Simulation summary

With r²SCAN+SOC, we obtain for Rb₂Ca₂H₄ClF (space group I4/mmm, tetragonal) a calculated smallest direct gap of 3.462 eV.

Calculations on ZnCd₂Al₃Bi₃Se₃ (space group Cm, monoclinic) with DFT-HSE06 yield a calculated smallest direct gap of 0.312 eV.